Compound & Symmetry & Functional & ΔEf [eV/atom] \\
\hline
SbSiI7 & P-3 & r2SCAN+rVV10 & -0.36 \\